Task: estimate the r2SCAN result for iridium at the silicon position in strontium metasilicate (SrSiO3) (space group Pm-3m) (1 in 8).
Answer: lattice parameter a 3.699 Å, avg. dopant–NN distance (6 neighbors) 1.983 Å and atomic volume change ΔΩ/Ω0 3.459 %

Task: estimate the r2SCAN result for antimony at the selenium position (site 2 of 2) in a sheet of Mo2SSe2Te (1 in 12).
Answer: lattice parameter a 3.336 Å, length of lattice vector b 5.782 Å, thickness t measured between outermost atomic centres 3.944 Å, avg. dopant–NN distance (3 neighbors) 2.789 Å and ΔA_atom/A_atom 0.025 %